Compound; Space group; System; Functional; Remark; Result
TiTa2Si6; No. 21; (001) surface, 6.6 Å thick film; PET-MAD-S 1.6 (machine-learned potential); -; surface energy per unit area 2.32 J/m^2
Hg2AsI; No. 160; (11-20) surface, 4.4 Å thick film; PET-OMAD-S (machine-learned potential); -; surface energy per unit area 0.07 J/m^2
Hf3TiO8; No. 21; -; PBEsol; -; formation energy referenced to the I41/amd phases of TiO2 and HfO2 16.02 meV per atom
WSeTe; Cm; neutral Cu interstitial, 24-atom cell; r²SCAN+rVV10; -; "calculated largest energy gap near the Fermi level 0.278 eV; calculated energy separation between the highest filled and lowest empty states 0.000 eV"
HgZnS2; No. 156; -; PBE; -; mh* (harmonic average over directions) 0.205 m_0
Ba2CaTa3O9; No. 164; -; SevenNet-l3i5 (machine-learned potential); -; "vt (polycrystal) 2.857 km/s; ΘD (elastic) 398.6 K"
VMo3N4; P-3m1; neutral Mo-on-V antisite, 32-atom cell; RPBE; -; electronic DOS in a window of about ±0.4 eV centered on the Fermi energy 0.408 states/eV per atom
In6P2As3Sb; No. 8; -; GFN1-xTB (tight binding); -; "G_Hill 15.77 GPa; polycrystalline Young's modulus (Hill) 43.26 GPa; largest normal-mode wavenumber at the simulation cell's Brillouin-zone center 325.8 cm^-1; Voigt-Reuss-Hill Poisson ratio ν_VRH 0.371; Vickers hardness (empirical model) 2.381 GPa; longitudinal acoustic velocity (polycrystalline average) 3.795 km/s"
Ni4AlAs3; No. 187; Ge at the Al position, sublattice concentration 1/4; PBEsol; -; energy of substitution 0.08 eV
tetragonal WSi2; I4/mmm; (110) surface, 11.3 Å film; LDA; -; "average nearest-neighbour interatomic distance 2.520 Å; film thickness t from the outermost nuclear positions 9.096 Å; minimum distance between any two atoms 2.480 Å"
WSSe; No. 164; sheet, 1-layer; LDA; doubtful; ionisation energy 6.01 eV
ScInN2; P4/mmm; (110) surface, 9.1 Å film; HSE06; -; ionisation energy 4.27 eV